Calculated properties

orthorhombic magnesium metavanadate (MgV₂O₆) (space group Amm2, no. 38) / r²SCAN / a-axis lattice constant 5.133 angstrom / lattice constant b 5.422 angstrom / lattice parameter c 9.584 angstrom